Calculated properties

Task: estimate the RPBE result for the (1 1 0) facet of Pt2YZn9 (I41/amd) (remark: on (110), with the saddle 0.21 eV below the gas).
Answer: dissociative adsorption barrier of gas-phase H2O (RPBE) 0.00 eV

Task: estimate the the study of a defect (r²SCAN+rVV10, along one configuration coordinate) result for silver at the zinc position in CdSe3Zn2 (Cc).
Answer: FWHM of the defect emission band at 300 K 0.23 eV and HR factor of the defect 7.8

Task: estimate the r²SCAN result for the (11-20) facet of Co2GaGe2 (P-3m1) (ISPIN = 1).
Answer: work function 4.83 eV

Q: What does HSE06 give for MgS3Zn2 (Cc)?
A: The calculated minimum vertical gap between the valence and conduction bands is 3.72 eV.

Q: What does HSE06 give for Cl2FTm (Immm) (remark: 4f levels left out)?
A: The calculated minimum vertical gap between the valence and conduction bands is 6.09 eV and the calculated band gap including spin-orbit coupling is 5.83 eV.

Q: What does HSE06, as a correction to r²SCAN+rVV10 give for the (0 1 0) facet of silicon monotelluride (Cmc21)?
A: The ionization energy of the lowest-energy surface (HSE06) is 4.90 eV and the HSE06 electron affinity is 3.90 eV.

Task: estimate the GGA-PBEsol result for NiSi2Zr (Cmcm).
Answer: magnetization M 0.00 μ_B/atom

Task: estimate the r²SCAN+U result for O'3-sodium nickel dioxide (element: O, face: (0 1 0)).
Answer: surface oxygen vacancy formation energy 0.95 eV

Q: What does r²SCAN give for CSi36W18 (P-4m2) (ISPIN = 1)?
A: The calculated band gap is 0.00 eV.

Task: estimate the GGA-PBEsol result for NZnZr2 (Cmcm).
Answer: ρ 7.15 g/cm3, ΔE vs. competing phases 20 meV per atom and DOS at the Fermi level 0.55 per eV per atom

Task: estimate the r²SCAN+U result for the (1 3 0) facet of orthorhombic trinickel bis(arsenate) (remark: with the H2O and NH3 split).
Answer: E_ads(H2O) − E_ads(NH3) on a metal or metalloid ion -0.08 eV

Task: estimate the r²SCAN (on a learned potential's structures, which DFT didn't relax again where its forces were small, with any size correction from that potential's own relaxations) result for Al4O8Zr (C2/m) (ion: Cu, by: interstitial, directions: 1).
Answer: migration energy Em of Cu_i along the easiest route 0.097 eV

Q: What does GGA-PBEsol give for Si3Tc5 (I4/mcm)?
A: The ρ is 9.05 g/cm3 and the DOS at the Fermi level is 0.87 per eV per atom.
In experiments on Si3Tc5 (phase not stated), the density is 8.968 g/cm³ (X-ray).

Q: What does G0W0@r²SCAN give for Ca2NO3P (Pnma) (start: r²SCAN)?
A: The lowest direct r2SCAN+G0W0 bandgap is 6.51 eV and the r2SCAN-based G0W0 direct–fundamental gap difference is 0.00 eV.

Q: What does HSE06 give for calcium tellurite (P21)?
A: The calculated minimum vertical gap between the valence and conduction bands is 4.42 eV.

Q: What does r²SCAN+rVV10 give for CdIn2SiAs4 (I-4)?
A: The volume is 25.9 Å³ per atom.